RPBE gives Re6SnGeC2 (P4/mmm) (remark: doubtful: it includes the strain energy of another functional's geometry) an E_f of 0.53 eV per atom.

SevenNet-0 (machine-learned potential) predicts that TaNb3O8 (P2/m) has an E_f of -2.51 eV per atom.

MACE-MPA-0 (machine-learned potential) predicts that CrTiCN (Cm) has an E_f of -0.78 eV per atom.

PBEsol+D3(BJ) gives 2H-SiC (P63mc) (started as wurtzite) an E_f of -0.29 eV per atom. In the lab, SiC (cubic, F-43m) shows a formation enthalpy of -66.9 kJ/mol (298 K).

revPBE gives L12 VPd3 an E_f of -0.23 eV per atom.

PBE+U gives the rubidium iron oxide Rb5FeO4 (Pmn21) an E_f of -1.46 eV per atom.

DFT (PBEsol) predicts that HfZrGe2S8 (P422) has an E_f of -0.86 eV per atom.

DFT (PBE) gives intermetallic Mo2Cu (P-3m1) (remark: doubtful: it includes the strain energy of another functional's geometry) an E_f of 0.38 eV per atom.

PET-OMat-S+D3(BJ) (machine-learned potential) predicts that InGaN2 (P3m1) has an E_f of -0.26 eV per atom.

PET-OMat-S (machine-learned potential) predicts that intermetallic ScTi2V (Pmm2) has an E_f of 0.17 eV per atom.

optB88-vdW predicts that the bismuth gallium nitride BiGaN2 (R-3m) has an E_f of 0.50 eV per atom.

DFT (PBEsol) predicts that Ge2ZrNbO6 (P4/mmm) has an E_f of -1.97 eV per atom.

LAK gives the molybdenum tungsten sulfide Mo3WS8 (Pmm2) (remark: doubtful: it includes the strain energy of another functional's geometry) an E_f of -0.91 eV per atom.

DFT (r2SCAN) gives the tantalum molybdenum nitride TaMoN2 (Imm2) an E_f of -0.92 eV per atom.

DFT-LDA predicts that In2Al2SbAs3 (R3m) has an E_f of -0.24 eV per atom.

DFT (PBEsol) gives Cu2MgHfSe4 (P-3m1) an E_f of -0.53 eV per atom.

DFT (r2SCAN) predicts that intermetallic CoPtNi2 (Cmmm) (remark: doubtful: it includes the strain energy of another functional's geometry) has an E_f of -0.05 eV per atom.

DFT (PBE) gives Nb2O5 (niobium pentoxide) (Pmmn) (remark: doubtful: it includes the strain energy of another functional's geometry) an E_f of -2.71 eV per atom. When Nb2O5 (phase not stated) is measured, the formation enthalpy is -1905 kJ/mol (298 K).

DFT (PBE) gives a 2D form of CdSiS3 (remark: doubtful: it includes the strain energy of another functional's geometry) an E_f of -0.24 eV per atom.

revTPSS predicts that D0a MoNi3 (remark: doubtful: it includes the strain energy of another functional's geometry) has an E_f of -0.10 eV per atom.

DFT (PBEsol) gives intermetallic RuIrCuNi (P4mm) an E_f of 0.06 eV per atom.

optB86b-vdW gives the palladium nickel germanide PdNi3Ge4 (Pm) (remark: doubtful: it includes the strain energy of another functional's geometry) an E_f of -0.34 eV per atom.

DFT (PBEsol) gives the lutetium yttrium nickel silicide LuYNi4Si4 (C2/m) an E_f of -0.91 eV per atom.

RPBE predicts that a 2D form of Cd2SSe has an E_f of -0.44 eV per atom.

DFT-LDA predicts that β-indium(III) selenide has an E_f of -0.50 eV per atom. Measurements on In2Se3 (hexagonal) find a formation enthalpy of -326.4 kJ/mol (298 K).

revPBE predicts that the hafnium zirconium titanium nitride HfZrTi3N5 (Imm2) (remark: doubtful: it includes the strain energy of another functional's geometry) has an E_f of -1.55 eV per atom.

DFT (PBE) gives GeTiO3 (Pm-3m) an E_f of -2.00 eV per atom.

DFT (PBEsol) gives Bi3Ta2N3O4 (I-4m2) an E_f of -0.98 eV per atom.

PET-OMAD-S (machine-learned potential) predicts that intermetallic Li3Ag3Sn2 (Pmm2) has an E_f of -0.28 eV per atom.

DFT (r2SCAN) gives In2NSb (P3m1) (remark: doubtful: it includes the strain energy of another functional's geometry) an E_f of 0.22 eV per atom.

PET-OMat-S (machine-learned potential) gives intermetallic NiFe (R-3m) an E_f of 0.00 eV per atom.

DFT (r2SCAN) gives the zirconium hafnium silicide ZrHf3Si8 (Cm) (remark: doubtful: it includes the strain energy of another functional's geometry) an E_f of -0.58 eV per atom.